Computed values

Within r2SCAN meta-GGA, Ni3Mg2Si Laves phase is found to have a modulus of rigidity of 83 GPa and an elastic modulus of 208 GPa.
Within r2SCAN+rVV10, CeHCl2 [P6_3/mmc] (remark: the magnetic order is undecided) is found to have a net spin moment of 0.00 Bohr magnetons per atom.
the scandium tungsten molybdenum oxide Sc7WMo12O48 [P1] was studied in HSE06 hybrid DFT, where its calculated smallest valence-to-conduction band separation at the same k-point equals 1.46 eV.
the bismuth nickel vanadium oxide Bi15NiV16O64 [I-4m2] was studied in r2SCAN meta-GGA, where its net spin moment equals 0.01 Bohr magnetons per atom.
Within RPA on RPBE's orbitals, for r2SCAN+rVV10's lowest face, rock-salt HfC [Fm-3m] is found to have a RPA surface energy of 2.11 J/m2.
Within r2SCAN+rVV10, the bismuth scandium sulfide BiSc3S6 [P2_1/m] is found to have a volume of 20.8 Å3/atom.
Within r2SCAN meta-GGA, Mo16Ni31Sn intermetallic [Fmm2] is found to have an E_form of -0.01 eV/atom.
Nb7RuSi8O32 [I-42m] was studied in r2SCAN meta-GGA, where its E_form equals -2.70 eV/atom.
MgHg2CdS4 [I-42m] was studied in a search for surface states (r2SCAN+rVV10), where its calculated energy depth to which empty surface states extend into the bandgap equals 0.00 eV, its calculated in-gap extent of occupied surface states above the bulk VBM equals 0.00 eV and its calculated portion of the bandgap spanned by surface states equals 0.00 eV.
Within r2SCAN meta-GGA, rhombohedral TiBaO3 is found to have a net spin moment of 0.00 Bohr magnetons per atom.
double perovskite NbYSr2O6 was studied in HSE06 hybrid DFT, where its E_form equals -3.21 eV/atom.
Within r2SCAN+rVV10, RbInBi intermetallic [P4/nmm] is found to have a modulus of rigidity of 5 GPa and an elastic modulus of 13 GPa.